First-principles data

## (0001)-oriented hexagonal La2O3 with a hydroxylated surface carrying 10.0 OH sites per nm², surface O atom (bonded to 3 La, and to Hf of the adsorbate; 0.7 Å below the adsorbate-free surface's top heavy atom) beside intact adsorbed HfCl4, coverage 0.83 per nm²
r2SCAN+rVV10 results
remark: one of several forms of this termination; the surface is metastable, as it has a lower form; a bond of the surface opens
shortest bond length O-La: 2.52 Å
longest bond length O-La: 2.69 Å
bond length O-Hf (to the adsorbate): 1.97 Å

## amorphous In-Ga-O with In:Ga = 1:5, O atom (bonded to 3 Ga; 3.18 Å from the defect) at interstitial H (charge -1; as H on metal; nearest metals Ga at 1.5 Å, Ga at 3.0 Å, Ga at 3.0 Å, Ga at 3.2 Å and Ga at 3.3 Å)
DFT (r2SCAN) results
remark: such values missed their lab check; a learned potential made the glass; usually not the lowest form at this charge
quadrupole coupling C_Q of ¹⁷O: 4.86 MHz
field-gradient asymmetry η: 0.05

## amorphous Ga-Zn-O with Ga:Zn = 1:2, O atom (neighbours Zn at 1.92 Å (which has 3 O), Zn at 1.98 Å (4 O), Zn at 1.99 Å (4 O), Zn at 2.04 Å (4 O)), defect-free, quenched sample 7, 1 eV broadening, energy scale calibrated to ZnO's measured peak
r2SCAN with a full core hole results
remark: not checked against measurements; a learned potential made the glass
peak cross-section of the O K-edge absorption (1st of 3 peaks): 1.29 Mb
peak cross-section of the O K-edge absorption (2nd of 3 peaks): 0.55 Mb
peak cross-section of the O K-edge absorption (3rd of 3 peaks): 0.57 Mb

## alpha-cristobalite SiO2 (101) surface carrying 4.9 × 10¹⁴ single silanols/cm², band of the bend of OH bonded to Si (the lower in wavenumber of 2 such; one mode per cell) at the reacting site after the step O-SiH2I* + H2O → O-SiH2(OH)* + HI (earlier: SiH2I2 binds at O-H and loses I as HI), 1.6 nm² cell
rev-vdW-DF2 results
remark: not checked against measurements; the product may have lower forms
infrared intensity (per cell, field normal to the surface): 18 km/mol

## Mg-substituted polar orthorhombic Hf0.5Zr0.5O2 with Mg on 6.25% of cation sites and 3.12% of the O sites vacant to compensate it, (001) film at -2% biaxial strain, one quasi-random Hf15Zr15Mg2O62 cell, lowest unconstrained path found for polarization reversal in 32 formula units
HSE06 on r2SCAN+rVV10 geometries results
computed band gap (at the transition state): 5.57 eV

## low-density non-crystalline InGaZnO4 (mass density 5.24 g/cm³), O atom (bonded to 3 In; 3.95 Å from the defect) at an O vacancy with one H 3.9 Å away (charge -1; as H on metal; the missing O was bonded to 2 In and 1 Ga; the metals nearest to the vacant site are In at 1.6 Å, In at 2.0 Å, In at 2.9 Å, In at 3.5 Å and Ga at 3.5 Å)
DFT (r2SCAN) results
remark: such values missed their lab check; a learned potential made the glass; metals trap two of the electrons, and in HSE06 such forms are almost never as stable as charge +1
quadrupole coupling C_Q of ¹⁷O: 3.62 MHz
field-gradient asymmetry η: 0.26

## clean InP (111)A substrate with the (2×2) surface structure, reaction SiH4(g) → SiH3* + H* (dissociative adsorption; SiH3 goes to the P atom and H to the In atom) at two bonded surface atoms (bare In and bare P), 1.80 nm² cell
transition-state theory on r2SCAN+rVV10 results
remark: this method missed its lab check on barriers
log10 of the rate of crossing the barrier in s⁻¹ (from the gas at 1 Torr, per free site, 400 °C): -3.0
log10 of the rate of crossing the barrier in s⁻¹ (from the gas at 1 Torr, per free site, 550 °C): -1.9
log10 of the rate of crossing the barrier in s⁻¹ (from the gas at 1 Torr, per free site, 700 °C): -1.1
log10 of the rate constant of crossing the barrier in s⁻¹ (from the adsorbed state, 400 °C): 4.1

## exchange reaction RhCl3(g) + GeH4(g) → RhHCl2(g) + GeH3Cl(g)
CCSD(T)//ωB97X-D3(BJ) results
remark: not checked against measurements; a ground state's spin is unsure; a lower saddle may exist; its basis overbinds saddles with such heavy atoms, so the barrier is probably too low
transition-state enthalpy at 298 K (relative to the separated reactants, singlet path, step 2 of 2): -91.1 kJ/mol

## Mn substituted for one Ti atom 4.2 Å below the TiN(100) surface
BEEF-vdW on rescaled rev-vdW-DF2 geometries results
remark: the same calculation in rev-vdW-DF2 missed its lab check on pure metals
substitution energy (Mn taken from a free Mn atom, Ti returned to solid Ti): -0.16 eV

## gas-phase reaction of the precursor Rh(hfac)(CO)2 with the co-reactant CH3OH, giving RhH(CH3O)(hfac)(CO)2 by oxidative addition, hfac: hexafluoroacetylacetonate
ωB97X-D3(BJ) results
activation entropy at 298 K and 1 bar (from separated reactants, singlet path): -157.5 J/(mol K)
zero-point contribution to the activation enthalpy (from separated reactants, singlet path): -7.6 kJ/mol

## CFO(ads) → CF(ads) + O(ads) on the Rh(100) surface
harmonic transition-state theory on optB88-vdW//rev-vdW-DF2 results
remark: the same calculation in rev-vdW-DF2 missed its lab check on barriers
log10 of the forward rate constant in s⁻¹ (200 °C): 2.0
log10 of the forward rate constant in s⁻¹ (300 °C): 3.9
log10 of the forward rate constant in s⁻¹ (400 °C): 5.3
log10 of the backward rate constant in s⁻¹ (300 °C, per site at unit coverages): 2.7

## Co [P6_3/mmc, hexagonal], free-standing (0001) slab, 1.19 nm thick,, 6 atomic layers, with 9.6 Cl atoms/nm² adsorbed in an ordered layer on the top face, 300 K, current along [11-20]
DFT (PBEsol) results
remark: not checked against measurements; the adsorbed atoms are so close that they probably repel and overlap
ballistic conductance per width (Fermi level shifted by -0.2 eV): 14.3 G₀/nm
ballistic conductance per width (Fermi level shifted by -0.1 eV): 14.4 G₀/nm
ballistic conductance per width (Fermi level shifted by +0.1 eV): 15.1 G₀/nm
ballistic conductance per width (Fermi level shifted by +0.2 eV): 15.7 G₀/nm